{"compound": "LaO8Ta2Y", "space_group": "C2, #5", "system": "Zr_{Ta} defect (site 1 of 2), 1 in 4", "method": "r²SCAN", "a-axis length [angstrom]": 7.178, "length of lattice vector b [angstrom]": 11.19, "cell length c [angstrom]": 5.167, "average distance from the dopant site to its 4 nearest neighbors [angstrom]": 2.024, "volume change per atom [%]": 0.865}
{"compound": "FeNi", "space_group": "P63/mmc, #194", "method": "GGA-PBEsol", "a-axis length [angstrom]": 2.477, "cell length c [angstrom]": 8.099}